Simulation summary

With MACE-MPA-0 (machine-learned potential), we obtain for the (010) surface of La2CdSi (space group Amm2) (4.5 Å film) an E<sub>surf</sub> of 0.7 J m-2.

Calculations on the (11-20) facet of In<sub>2</sub>CS (space group R3m) (5.7 Å film) with PET-MAD-S 1.6 (machine-learned potential) yield an E<sub>surf</sub> of 1.0 J m-2.

Calculations on the (0001) facet of tellurium-I (11.9 Å film) with PBEsol+D3 (remark: doubtful: it includes the strain energy of another functional's geometry) yield an E<sub>surf</sub> of 0.6 J m-2.

Calculations on the (0001) surface of Mo3TlTe3 (space group P63/m) (11.4 Å film) with GGA-PBEsol yield an E<sub>surf</sub> of 0.9 J m-2.

With GGA-PBEsol, we obtain for the (11-20) facet of delafossite copper indium oxide (space group R-3m) (5.0 Å film) an E<sub>surf</sub> of 1.0 J m-2.

Calculations on the (10-11) surface of Co2Ni2Cu (space group R-3m) (8.5 Å film) with r2SCAN+rVV10 (remark: doubtful: it includes the strain energy of another functional's geometry) yield an E<sub>surf</sub> of 2.8 J m-2.

Calculations on the (11-20) facet of ZrMoN<sub>2</sub> (space group P-6m2) (9.0 Å film) with GGA-PBE yield an E<sub>surf</sub> of 1.4 J m-2.

Calculations on the (001) facet of Al<sub>4</sub>SiO<sub>8</sub> (space group C2/m) (14.8 Å film) with rigid-ion Morse (force field) yield an E<sub>surf</sub> of 2.6 J m-2.

Calculations on the (010) facet of AuCuSn<sub>8</sub> (space group C222) (12.2 Å film) with r²SCAN (remark: doubtful: it includes the strain energy of another functional's geometry) yield an E<sub>surf</sub> of 0.4 J m-2.

With SevenNet-0 (machine-learned potential), we obtain for the (100) surface of Si2CGe (space group Pmn21) (12.4 Å film) an E<sub>surf</sub> of 0.9 J m-2.

With Tersoff (force field), we obtain for the (10-10) facet of wurtzite gallium nitride (13.8 Å film) an E<sub>surf</sub> of 1.8 J m-2.

Calculations on the (010) facet of orthorhombic platinum silicide (space group Pnma) (7.2 Å film) with MACE-MPA-0 (machine-learned potential) yield an E<sub>surf</sub> of 1.5 J m-2.

Calculations on the (0001) facet of HfNi<sub>3</sub> (space group R-3m) (19.0 Å film) with r²SCAN yield an E<sub>surf</sub> of 2.4 J m-2.

With PET-OMat-S (machine-learned potential), we obtain for the (010) IrBi2 surface (space group #14) (6.8 Å thick) an E<sub>surf</sub> of 0.6 J m-2.

With revPBE, we obtain for the (001) surface of rock-salt LuBi (space group Fm-3m) (12.4 Å film) (remark: doubtful: it includes the strain energy of another functional's geometry) an E<sub>surf</sub> of 0.4 J m-2.

Calculations on the (11-20) surface of B2NP (space group R3m) (5.8 Å film) with DFT-LDA (remark: doubtful: it includes the strain energy of another functional's geometry) yield an E<sub>surf</sub> of 0.4 J m-2.

Calculations on the (110) facet of fcc nickel (3.7 Å film) with GGA-PBE yield an E<sub>surf</sub> of 2.2 J m-2. Experimentally, Ni (Fm-3m) has a mean surface energy of 1.94 J/m² (at melting point, in vacuum, zero creep).

With GGA-PBEsol, we obtain for the (010) facet of Na<sub>3</sub>Ag<sub>2</sub>Cl<sub>5</sub> (space group Immm) (8.3 Å film) an E<sub>surf</sub> of 0.2 J m-2.

Calculations on the (11-20) surface of Bh CoPt (space group P-6m2) (6.7 Å film) with MEAM (force field) yield an E<sub>surf</sub> of 2.3 J m-2.

With PET-OMat-S (machine-learned potential), we obtain for the (010) surface of TlSbSn2O6 (space group Amm2) (8.6 Å film) an E<sub>surf</sub> of 0.4 J m-2.

Calculations on the (100) facet of In<sub>2</sub>AsSb (space group Pmn2<sub>1</sub>) (9.1 Å film) with GGA-PBE yield an E<sub>surf</sub> of 0.4 J m-2.

With SevenNet-0+D3(BJ) (machine-learned potential), we obtain for the (100) facet of titanium dioxide(B) (11.8 Å film) an E<sub>surf</sub> of 1.0 J m-2. When TiO2 (rutile, P42/mnm) is measured, the mean surface energy is 2.2 J/m² (surface enthalpy).

Calculations on the (110) facet of CuSn<sub>4</sub> (space group Ccce) (8.3 Å film) with GGA-PBEsol yield an E<sub>surf</sub> of 0.5 J m-2.

With DFT-LDA, we obtain for the (010) surface of Hf3ZrN4 (space group C2/m) (6.4 Å film) (remark: doubtful: it includes the strain energy of another functional's geometry) an E<sub>surf</sub> of 3.4 J m-2.